## Zn17W18TcN36 in Cm
DFT-r2SCAN results
remark: the magnetic order is undecided
net magnetization: 0.01 Bohr magnetons per atom